Task: estimate the HISS result for hexagonal Ta2Ti2VN5 [P-6m2].
Answer: computed band gap 0.0 eV

Q: What does DD-RSH-CAM give for orthorhombic CuIrSiS4 [Imma]?
A: The computed band gap is 2.1 eV.

Q: What does HSE06 give for Na4BaP2 [R-3m] (on the lattice of Na4RaP2)?
A: The computed band gap is 1.4 eV.

Q: What does r²SCAN give for CaMg2Bi2 [P-3m1] (+1.5% biaxial strain in the (0001) plane)?
A: The computed band gap is 0.9 eV.

Task: estimate the HSE06 result for cubic Mg3HgS4 [P-43m] (+3% isotropic strain within the (110) plane).
Answer: computed band gap 2.7 eV

Task: estimate the B3LYP result for rhombohedral In3Al2P2As3 [R3m] (+1% isotropic strain within the (0001) plane).
Answer: computed band gap 1.2 eV

In experiments on unstrained ZnS (4H, P63mc), the band gap is 3.85 eV.
Q: What does B1WC give for 4H-ZnS [P63mc] (+1.2% uniaxial strain along [11-20])?
A: The computed band gap is 3.2 eV.

Task: estimate the HSE06 result for rhombohedral InGaAl3N5 [R3m] (+1.5% isotropic strain within the (0001) plane).
Answer: computed band gap 2.5 eV

Q: What does HSE12 give for monoclinic Co2Al2Si [C2/m]?
A: The computed band gap is 0.0 eV.

Q: What does optB88-vdW give for rhombohedral Ti3Te2Se [R32] (at the lattice parameters of Zr3Te2Se)?
A: The computed band gap is 0.0 eV.

Task: estimate the GGA-PBEsol result for AuRh3 [P-6m2].
Answer: computed band gap 0.0 eV

Q: What does DD-PBE0 give for BaMgO2 [P4/nmm]?
A: The computed band gap is 5.1 eV.

Experimentally, BeSe (adamantine, F-43m) has a band gap of 4.3 eV (300 K).
Q: What does r2SCANh give for wurtzite BeSe [P63mc]?
A: The computed band gap is 4.3 eV.

Q: What does HSE06 give for monoclinic SiGe2 [Cm]?
A: The computed band gap is 1.1 eV.

Task: estimate the MS1 result for Ta2HfSnSe8 [C2/m].
Answer: computed band gap 0.0 eV

Q: What does GGA-PBEsol give for orthorhombic YGaAl3N5 [Imm2] (+1% isotropic strain within the (100) plane)?
A: The computed band gap is 2.0 eV.

In the lab, Na3Sb (hexagonal, P63/mmc) shows a band gap of 1.1 eV (n-type photocathode).
Q: What does GW (G0W0 from HSE06) give for hexagonal Na3Sb [P63/mmc] (at 4 GPa)?
A: The computed band gap is 1.9 eV.

Task: estimate the DD-r2SCANH result for tetragonal MgZn4SSe4 [I-4m2] (uniaxially strained by +1% along [001]).
Answer: computed band gap 3.2 eV

Q: What does HISS give for rhombohedral CoNi2Cu3Sn6 [R-3]?
A: The computed band gap is 0.0 eV.

Task: estimate the HSE06 result for orthorhombic Zr3Co [Cmcm] ([010], [001] shear strain component = +0.75%).
Answer: computed band gap 0.0 eV

Task: estimate the PBEsol+D3 result for monoclinic CaCd2Ga2N4 [Cm] (at the lattice parameters of CaMg2Ga2N4).
Answer: computed band gap 0.7 eV

Task: estimate the HSE06 result for orthorhombic Cd2OSe [Pnma] (at the lattice parameters of Cd2OS).
Answer: computed band gap 0.4 eV

Task: estimate the HSE06 result for rhombohedral Hf2NbCN [R3m].
Answer: computed band gap 0.0 eV

Task: estimate the HSE06 result for cubic Rb2SeF6 [Fm-3m].
Answer: computed band gap 5.7 eV

Task: estimate the LDA result for tetragonal Mg2HfZrRh4 [P4/mmm].
Answer: computed band gap 0.0 eV

Q: What does HSE06 give for trigonal Mo2RhAl9 [P312]?
A: The computed band gap is 0.0 eV.

Task: estimate the HSE06 result for orthorhombic Nb4CN [Cmmm] (at the lattice parameters of Hf4CN).
Answer: computed band gap 0.0 eV

Task: estimate the GGA-PBEsol result for tetragonal K2PtF4Cl2 [I4/mmm].
Answer: computed band gap 1.8 eV

Measurements on Zr3N4 (cubic Th3P4 type, I-43d) find a band gap of 1.6 eV (direct; spectroscopy combined with theory, soft X-ray spectroscopy).
Task: estimate the SCAN0 result for rhombohedral Zr3N4 [R-3m].
Answer: computed band gap 2.9 eV

Q: What does r2SCAN+rVV10 give for monoclinic ZrSeTe [C2/m]?
A: The computed band gap is 0.0 eV.

Task: estimate the mBJ result for PdTl2F6 [Fm-3m].
Answer: computed band gap 2.5 eV

Task: estimate the HSE06 result for RbTlPb2Cl6 [R3].
Answer: computed band gap 3.7 eV